Relaxed structures from a DFT study of Ta on Si's site at the perfect screw dislocation in Si (Fd-3m)

They can include metastable forms and reference structures, such as a clean host or a free molecule. Learned potentials proposed many of the starting structures, and made any amorphous part.

The defect in the dipole's cell (Si575Ta, net moment 1 μB), relaxed in r2SCAN:
576
Lattice="20.3435 -18.8596 1.9249 19.8426 18.8596 -1.9245 0 0 15.3992" pbc="T T T"
Si 28.892 9.816 -0.948
Si 13.28 8.972 -0.684
Si 26.658 9.075 -0.724
Si 13.279 6.615 -0.625
Si 24.41 13.008 -0.566
Si 17.765 5.876 -0.46
Si 24.439 5.931 -0.531
Si 19.973 9.039 -0.486
Si 15.501 9.776 -0.544
Si 22.195 9.844 -0.529
Si 15.494 12.135 -0.502
Si 22.186 12.202 -0.474
Si 19.983 6.682 -0.449
Si 17.715 12.934 -0.43
Si 17.794 3.522 -0.326
Si 17.693 15.29 -0.295
Si 19.905 16.104 -0.279
Si 15.737 0.364 -0.037
Si 39.044 0.378 0.031
Si 19.847 18.455 -0.03
Si 5.596 0.439 0.084
Si 26.682 -2.706 0.336
Si 28.79 0.511 0.281
Si 13.506 -2.812 0.352
Si 5.488 2.783 0.358
Si 34.524 3.466 0.403
Si 32.307 2.64 0.529
Si 11.321 -3.701 0.641
Si 7.72 3.507 0.604
Si 11.307 -6.02 0.718
Si 7.713 5.881 0.696
Si 29.131 -6.697 0.804
Si 30.02 6.669 0.856
Si 30.024 9.029 0.927
Si 9.055 -6.685 1.048
Si 9.927 6.652 1.042
Si 9.929 9.015 0.958
Si 31.311 -5.865 1.215
Si 27.772 5.996 1.179
Si 12.159 9.772 1.197
Si 25.547 9.85 1.248
Si 12.206 2.678 1.344
Si 27.766 3.673 1.255
Si 14.41 5.846 1.345
Si 25.544 12.214 1.309
Si 6.761 -2.666 1.382
Si 16.633 6.646 1.44
Si 23.326 6.708 1.407
Si 16.624 9.003 1.396
Si 23.319 9.065 1.379
Si 18.845 9.807 1.439
Si 14.373 12.921 1.412
Si 4.541 -3.489 1.509
Si 31.054 -3.498 1.531
Si 25.571 2.804 1.518
Si 14.427 3.487 1.487
Si 21.106 5.904 1.483
Si 18.834 12.162 1.487
Si 21.053 12.967 1.475
Si 33.399 -2.833 1.637
Si 10.286 -0.55 1.6
Si 18.919 2.736 1.632
Si 21.131 3.547 1.609
Si 21.022 15.321 1.617
Si 25.494 0.449 1.811
Si 33.431 -0.482 1.866
Si 16.783 -0.431 1.946
Si 23.337 -0.382 1.893
Si 35.666 0.346 1.946
Si 2.195 0.414 1.915
Si 12.405 0.354 1.877
Si 18.99 0.385 1.893
Si 6.675 -0.341 2.03
Si 19.152 -16.129 2.191
Si 21.364 -15.315 2.206
Si 27.887 -3.573 2.182
Si 21.283 -3.542 2.189
Si 16.834 -2.784 2.174
Si 23.498 -2.727 2.207
Si 21.342 -12.961 2.331
Si 19.088 -6.702 2.327
Si 21.307 -5.897 2.33
Si 14.621 -3.589 2.283
Si 35.649 2.697 2.28
Si 4.363 3.574 2.284
Si 16.882 -12.223 2.376
Si 23.56 -12.163 2.402
Si 16.875 -9.864 2.422
Si 23.553 -9.809 2.427
Si 19.097 -9.059 2.375
Si 14.632 -5.944 2.415
Si 14.658 -13.029 2.472
Si 25.756 -6.672 2.48
Si 10.154 -2.773 2.509
Si 12.415 -9.09 2.625
Si 25.771 -9.016 2.559
Si 12.417 -6.741 2.63
Si 27.977 -5.9 2.646
Si 31.167 3.476 2.574
Si 8.815 2.866 2.651
Si 31.156 5.843 2.706
Si 28.849 0.512 2.815
Si 8.71 0.56 2.929
Si 28.894 9.828 2.907
Si 7.934 -5.867 3.04
Si 11.061 5.85 3.037
Si 32.496 -6.733 3.115
Si 28.925 2.837 3.088
Si 7.945 -3.498 3.157
Si 11.062 3.483 3.177
Si 13.285 6.636 3.229
Si 26.669 6.711 3.162
Si 13.277 8.999 3.169
Si 26.665 9.07 3.151
Si 24.444 5.931 3.328
Si 15.504 9.783 3.306
Si 22.191 9.838 3.319
Si 15.494 12.14 3.344
Si 24.406 12.998 3.273
Si 24.464 3.576 3.447
Si 17.758 5.87 3.387
Si 19.978 6.677 3.397
Si 19.97 9.034 3.361
Si 22.184 12.195 3.373
Si 17.714 12.942 3.421
Si 34.704 -3.58 3.469
Si 3.389 -2.72 3.491
Si 15.566 2.699 3.469
Si 17.782 3.513 3.519
Si 36.921 -2.784 3.567
Si 22.253 2.766 3.553
Si 17.688 15.298 3.56
Si 19.9 16.107 3.578
Ta 29.688 -2.725 3.675
Si 26.783 -0.32 3.66
Si 3.24 -0.379 3.829
Si 20.109 -0.403 3.845
Si 36.87 -0.431 3.808
Si 15.607 0.356 3.821
Si 22.301 0.414 3.812
Si 39.078 0.385 3.849
Si 19.83 18.458 3.843
Si 13.381 -0.459 3.924
Si 5.405 0.435 3.901
Si 32.514 0.386 3.918
Si 22.496 -16.095 4.104
Si 18.026 -15.351 4.148
Si 17.955 -3.569 4.112
Si 20.168 -2.755 4.082
Si 17.975 -5.924 4.246
Si 24.725 -3.511 4.154
Si 13.49 -2.804 4.201
Si 26.973 -2.648 4.223
Si 5.474 2.794 4.209
Si 18.007 -12.991 4.28
Si 24.691 -12.932 4.33
Si 20.228 -12.183 4.266
Si 20.223 -9.823 4.302
Si 22.448 -9.019 4.338
Si 15.756 -6.726 4.326
Si 22.442 -6.657 4.279
Si 34.536 3.505 4.267
Si 13.542 -12.242 4.442
Si 15.759 -9.083 4.363
Si 24.676 -5.868 4.369
Si 30.394 -0.4 4.387
Si 32.319 2.707 4.42
Si 26.915 -12.149 4.498
Si 13.54 -9.889 4.503
Si 26.918 -9.792 4.504
Si 11.258 -3.526 4.456
Si 7.66 3.685 4.49
Si 11.265 -5.901 4.554
Si 7.673 6.004 4.561
Si 29.147 -9.025 4.743
Si 29.16 -6.657 4.655
Si 30.026 6.65 4.697
Si 9.933 9.033 4.807
Si 30.022 9.014 4.77
Si 9.05 -6.668 4.906
Si 9.924 6.673 4.885
Si 31.414 -5.994 5.038
Si 27.813 5.874 5.036
Si 31.562 -3.666 5.121
Si 27.832 3.494 5.134
Si 12.164 9.774 5.074
Si 25.531 9.871 5.093
Si 6.768 -2.697 5.202
Si 12.214 2.648 5.221
Si 14.409 5.833 5.193
Si 16.625 9.001 5.245
Si 23.312 9.066 5.229
Si 25.528 12.225 5.161
Si 4.547 -3.504 5.346
Si 14.434 3.47 5.341
Si 21.099 5.906 5.33
Si 16.632 6.642 5.29
Si 23.318 6.709 5.256
Si 18.848 9.806 5.287
Si 18.839 12.164 5.335
Si 14.386 12.916 5.272
Si 21.06 12.971 5.323
Si 33.695 -2.786 5.445
Si 25.598 2.777 5.365
Si 8.689 0.531 5.45
Si 18.91 2.737 5.476
Si 21.123 3.55 5.453
Si 21.034 15.328 5.465
Si 25.716 0.43 5.637
Si 6.571 -0.373 5.734
Si 16.781 -0.433 5.747
Si 23.487 -0.379 5.732
Si 18.972 0.385 5.715
Si 33.677 -0.428 5.75
Si 2.195 0.414 5.813
Si 35.843 0.376 5.798
Si 12.3 0.323 5.87
Si 19.167 -16.123 6.033
Si 21.331 -3.53 6.017
Si 16.827 -2.784 6.012
Si 23.571 -2.724 6.037
Si 21.379 -15.314 6.05
Si 14.616 -3.594 6.126
Si 35.688 2.716 6.124
Si 4.36 3.573 6.139
Si 21.358 -12.957 6.178
Si 16.892 -12.204 6.229
Si 19.106 -9.046 6.226
Si 19.099 -6.69 6.179
Si 21.321 -5.885 6.181
Si 14.671 -13.001 6.333
Si 23.578 -12.154 6.251
Si 16.884 -9.848 6.274
Si 23.573 -9.796 6.277
Si 25.805 -6.652 6.338
Si 14.632 -5.948 6.254
Si 28.114 -3.509 6.319
Si 12.409 -9.089 6.447
Si 25.803 -9.015 6.407
Si 12.409 -6.732 6.431
Si 8.823 2.754 6.356
Si 28.036 -5.872 6.519
Si 10.159 -2.884 6.502
Si 31.138 3.488 6.461
Si 31.142 5.856 6.568
Si 28.892 9.814 6.748
Si 10.266 -0.578 6.777
Si 30.404 -0.508 6.822
Si 7.915 -5.863 6.898
Si 30.344 -2.845 6.938
Si 11.043 5.848 6.878
Si 32.508 -6.733 7.017
Si 7.911 -3.498 7.036
Si 11.031 3.479 6.998
Si 26.659 6.72 6.96
Si 13.286 8.963 7.018
Si 26.658 9.07 6.97
Si 28.929 2.762 7.097
Si 13.281 6.609 7.075
Si 24.407 13.008 7.134
Si 17.763 5.878 7.24
Si 24.444 5.92 7.164
Si 19.982 6.684 7.249
Si 19.971 9.041 7.215
Si 15.505 9.772 7.158
Si 22.193 9.845 7.171
Si 15.502 12.129 7.199
Si 22.183 12.203 7.228
Si 3.409 -2.722 7.334
Si 15.581 2.708 7.327
Si 24.461 3.563 7.285
Si 17.72 12.933 7.273
Si 34.751 -3.591 7.366
Si 22.248 2.761 7.388
Si 17.792 3.524 7.372
Si 17.71 15.288 7.425
Si 19.917 16.104 7.433
Si 36.947 -2.78 7.452
Si 22.299 0.406 7.607
Si 13.569 -0.453 7.74
Si 3.369 -0.378 7.687
Si 20.09 -0.404 7.664
Si 26.692 -0.365 7.688
Si 36.881 -0.429 7.711
Si 15.734 0.366 7.66
Si 32.448 0.358 7.652
Si 39.068 0.389 7.726
Si 19.852 18.456 7.673
Si 5.595 0.439 7.782
Si 17.96 -3.563 7.948
Si 20.18 -2.755 7.909
Si 22.491 -16.092 7.964
Si 18.053 -15.331 7.994
Si 24.683 -3.504 8.036
Si 13.5 -2.812 8.048
Si 18.022 -12.977 8.127
Si 20.239 -12.175 8.111
Si 20.23 -9.82 8.148
Si 22.447 -6.66 8.127
Si 17.969 -5.919 8.092
Si 26.914 -2.694 8.144
Si 28.784 0.565 8.075
Si 5.487 2.783 8.056
Si 34.543 3.489 8.108
Si 24.693 -12.931 8.189
Si 15.756 -9.078 8.213
Si 22.452 -9.017 8.185
Si 15.749 -6.722 8.176
Si 24.671 -5.86 8.214
Si 32.327 2.679 8.247
Si 13.532 -12.224 8.297
Si 11.316 -3.703 8.338
Si 7.719 3.506 8.303
Si 26.908 -12.131 8.397
Si 13.527 -9.861 8.352
Si 26.914 -9.78 8.384
Si 11.305 -6.021 8.416
Si 7.713 5.881 8.395
Si 29.154 -6.674 8.525
Si 29.149 -9.037 8.606
Si 30.018 6.674 8.557
Si 30.023 9.032 8.627
Si 9.054 -6.687 8.746
Si 9.927 6.65 8.743
Si 9.928 9.013 8.662
Si 31.367 -5.907 8.895
Si 27.765 6.011 8.879
Si 12.161 9.76 8.898
Si 25.547 9.847 8.944
Si 31.37 -3.536 9.016
Si 12.205 2.678 9.043
Si 27.757 3.694 8.956
Si 14.409 5.847 9.049
Si 25.544 12.212 9.007
Si 6.756 -2.667 9.084
Si 16.632 6.647 9.142
Si 23.327 6.704 9.1
Si 16.622 9.004 9.102
Si 23.319 9.062 9.075
Si 18.844 9.807 9.142
Si 14.377 12.911 9.114
Si 4.536 -3.489 9.212
Si 25.573 2.793 9.219
Si 14.426 3.488 9.189
Si 21.107 5.901 9.178
Si 18.83 12.163 9.195
Si 21.049 12.967 9.179
Si 33.596 -2.801 9.275
Si 10.284 -0.551 9.299
Si 18.918 2.735 9.327
Si 21.131 3.544 9.301
Si 21.017 15.32 9.334
Si 25.503 0.432 9.516
Si 33.505 -0.455 9.576
Si 16.782 -0.43 9.64
Si 23.339 -0.382 9.593
Si 2.198 0.414 9.616
Si 12.404 0.354 9.575
Si 18.99 0.384 9.583
Si 35.721 0.364 9.647
Si 6.672 -0.342 9.73
Si 19.164 -16.118 9.89
Si 21.374 -15.305 9.906
Si 21.291 -3.54 9.871
Si 16.832 -2.784 9.858
Si 23.506 -2.726 9.895
Si 21.352 -12.95 10.031
Si 19.092 -6.698 10.023
Si 21.311 -5.893 10.025
Si 14.62 -3.588 9.974
Si 35.665 2.709 9.983
Si 4.363 3.571 9.983
Si 16.891 -12.212 10.076
Si 23.57 -12.148 10.102
Si 16.881 -9.856 10.121
Si 23.57 -9.79 10.128
Si 19.102 -9.054 10.072
Si 14.632 -5.943 10.112
Si 14.669 -13.012 10.173
Si 25.794 -6.628 10.189
Si 28.055 -3.492 10.222
Si 10.153 -2.774 10.208
Si 12.415 -9.088 10.324
Si 25.789 -8.984 10.262
Si 12.417 -6.74 10.328
Si 8.814 2.864 10.35
Si 31.159 3.493 10.283
Si 28.029 -5.86 10.378
Si 31.155 5.856 10.409
Si 8.709 0.559 10.629
Si 28.791 0.58 10.561
Si 28.894 9.83 10.606
Si 7.934 -5.868 10.739
Si 11.06 5.846 10.737
Si 32.507 -6.749 10.825
Si 28.907 2.886 10.806
Si 7.945 -3.499 10.856
Si 30.244 -2.774 10.948
Si 11.062 3.48 10.877
Si 13.282 6.64 10.934
Si 26.663 6.72 10.863
Si 13.271 9.005 10.88
Si 26.663 9.076 10.851
Si 24.44 5.933 11.025
Si 15.498 9.785 11.012
Si 22.192 9.836 11.017
Si 24.407 12.996 10.972
Si 24.456 3.579 11.14
Si 17.758 5.868 11.087
Si 19.979 6.674 11.095
Si 19.971 9.031 11.061
Si 15.481 12.143 11.06
Si 22.185 12.193 11.073
Si 17.701 12.942 11.13
Si 34.702 -3.595 11.199
Si 3.386 -2.722 11.2
Si 15.566 2.698 11.169
Si 22.245 2.769 11.248
Si 17.783 3.511 11.217
Si 36.915 -2.788 11.285
Si 17.653 15.297 11.289
Si 19.876 16.103 11.293
Si 26.751 -0.334 11.402
Si 3.237 -0.381 11.533
Si 20.097 -0.401 11.538
Si 36.882 -0.433 11.519
Si 15.608 0.355 11.518
Si 22.286 0.419 11.504
Si 13.382 -0.459 11.622
Si 5.404 0.432 11.603
Si 32.496 0.355 11.6
Si 39.085 0.382 11.556
Si 19.824 18.454 11.554
Si 22.497 -16.095 11.805
Si 18.038 -15.343 11.849
Si 17.94 -3.571 11.797
Si 20.145 -2.755 11.756
Si 17.971 -5.925 11.94
Si 24.628 -3.492 11.889
Si 13.494 -2.803 11.898
Si 30.376 -0.555 11.862
Si 5.473 2.791 11.909
Si 18.011 -12.987 11.98
Si 24.689 -12.935 12.029
Si 20.231 -12.181 11.965
Si 20.222 -9.824 12
Si 22.444 -9.021 12.037
Si 15.754 -6.726 12.024
Si 22.435 -6.662 11.976
Si 26.845 -2.666 11.988
Si 34.522 3.488 11.966
Si 13.543 -12.237 12.143
Si 15.758 -9.082 12.061
Si 24.655 -5.853 12.065
Si 32.3 2.682 12.113
Si 26.911 -12.154 12.197
Si 13.54 -9.885 12.203
Si 26.911 -9.8 12.204
Si 11.261 -3.526 12.154
Si 7.658 3.68 12.189
Si 11.266 -5.9 12.254
Si 7.67 5.998 12.26
Si 29.144 -6.689 12.372
Si 30.021 6.656 12.4
Si 29.138 -9.047 12.452
Si 9.928 9.019 12.509
Si 30.021 9.019 12.471
Si 9.051 -6.667 12.605
Si 9.922 6.662 12.587
Si 31.39 -6.021 12.73
Si 27.803 5.894 12.744
Si 31.379 -3.704 12.841
Si 27.81 3.522 12.843
Si 12.146 9.791 12.781
Si 25.532 9.872 12.796
Si 6.772 -2.698 12.903
Si 12.216 2.647 12.921
Si 14.409 5.834 12.894
Si 16.625 9.001 12.946
Si 23.313 9.067 12.928
Si 25.53 12.226 12.862
Si 4.551 -3.506 13.047
Si 14.435 3.47 13.041
Si 21.099 5.906 13.03
Si 16.633 6.641 12.99
Si 23.316 6.71 12.955
Si 18.848 9.804 12.987
Si 18.837 12.162 13.036
Si 14.353 12.923 12.982
Si 21.059 12.969 13.023
Si 33.567 -2.82 13.127
Si 25.576 2.796 13.068
Si 8.691 0.53 13.15
Si 18.909 2.737 13.176
Si 21.12 3.551 13.153
Si 21.035 15.326 13.164
Si 25.668 0.454 13.336
Si 33.653 -0.46 13.434
Si 6.572 -0.374 13.435
Si 16.779 -0.434 13.446
Si 23.445 -0.369 13.435
Si 18.968 0.384 13.414
Si 2.19 0.409 13.518
Si 35.819 0.356 13.496
Si 12.303 0.322 13.57
Si 19.168 -16.127 13.736
Si 21.244 -3.538 13.712
Si 16.828 -2.785 13.709
Si 23.439 -2.718 13.724
Si 21.379 -15.318 13.752
Si 14.617 -3.594 13.825
Si 35.674 2.698 13.822
Si 4.356 3.566 13.839
Si 21.354 -12.962 13.879
Si 16.884 -12.214 13.929
Si 19.096 -9.055 13.925
Si 19.085 -6.7 13.876
Si 21.301 -5.893 13.875
Si 14.663 -13.015 14.032
Si 23.572 -12.161 13.951
Si 16.876 -9.857 13.973
Si 23.562 -9.806 13.976
Si 25.776 -6.664 14.026
Si 14.632 -5.948 13.954
Si 27.996 -3.507 14.023
Si 12.409 -9.088 14.147
Si 25.788 -9.026 14.104
Si 12.409 -6.731 14.131
Si 8.823 2.753 14.057
Si 27.996 -5.875 14.214
Si 10.165 -2.883 14.202
Si 31.125 3.478 14.152
Si 31.136 5.848 14.264
Si 30.361 -0.619 14.379
Si 10.268 -0.578 14.477
Si 7.917 -5.863 14.598
Si 11.044 5.845 14.579
Si 32.471 -6.708 14.739
Si 7.917 -3.498 14.736
Si 30.219 -2.922 14.706
Si 11.032 3.477 14.699
Si 26.656 6.727 14.67
Si 28.916 2.745 14.782
Si 3.411 -2.723 15.033
Si 15.583 2.706 15.027
Si 24.451 3.578 14.989
Si 34.608 -3.586 15.098
Si 22.24 2.769 15.094
Si 36.848 -2.789 15.165
Si 32.38 0.307 15.304
Si 22.282 0.415 15.316
Si 13.572 -0.453 15.442
Si 3.371 -0.379 15.388
Si 20.078 -0.403 15.369
Si 26.649 -0.353 15.37
Si 36.848 -0.439 15.419
Si 20.156 -2.754 15.626
Si 22.487 -16.098 15.666
Si 18.04 -15.344 15.693
Si 17.944 -3.565 15.659
Si 24.518 -3.538 15.686
Si 18.011 -12.99 15.827
Si 20.228 -12.187 15.811
Si 20.215 -9.833 15.848
Si 22.417 -6.681 15.824
Si 17.966 -5.922 15.794
Si 24.687 -12.939 15.889
Si 15.752 -9.083 15.914
Si 22.434 -9.035 15.883
Si 15.746 -6.725 15.877
Si 24.633 -5.887 15.903
Si 13.526 -12.231 15.996
Si 26.902 -12.142 16.095
Si 13.524 -9.866 16.052
Si 26.902 -9.795 16.079
Si 29.136 -9.054 16.302
